Ba₄ZnO (P4/nmm, #129), (1 1 0) facet; PET-MAD; adsorption energy of intact NH₃ from a machine-learned potential, with geometries optimized by the same potential: -0.55 eV
HfTiBC (Cmcm, #63), (0 1 0) facet; PET-MAD; adsorption energy of intact NH₃ from a machine-learned potential, with geometries optimized by the same potential: -1.13 eV